First-principles data

formula, symmetry, system, method, remark, result
RuNiNb2, P4/mmm, 1/1 superlattice, HSE06 hybrid DFT, -, mean density of states in a window of roughly ±0.4 eV centred on E_F 0.693 states/eV per atom
Ir2LaAsSi, I4mm, -, vdW-DF3-opt1, doubtful: it includes the strain energy of another functional's geometry, heat of formation -0.86 eV per atom
Y8ON, P-1, 2/2 superlattice, DFT (PBEsol), -, cell volume per atom 27.7 Å³/atom
BiSmO2Br2, P4mm, 1/1 superlattice, LDA (VWN), -, spin polarisation of the electronic states near the Fermi level 99.00 %; highest spin magnetic moment among all atomic sites 5.133 μ_B
CoInSn, P4/mbm, 1 + 1 superlattice, HSE06 hybrid DFT, -, mean density of states in a window of roughly ±0.4 eV centred on E_F 0.413 states/eV per atom
ordered Nb3Te0.5S0.5, F4132, 2/2 superlattice, OFR2, -, mean density of states in a window of roughly ±0.4 eV centred on E_F 0.599 states/eV per atom
BiSbTe2Se2, C2/m, 2/2 superlattice, r2SCAN meta-GGA, -, effective mass of electrons 0.30 m_e
CdMnCs2Br6, P-6m2, 2/2 superlattice, r²SCAN+rVV10, not the ground state, effective mass of electrons 1.74 m_e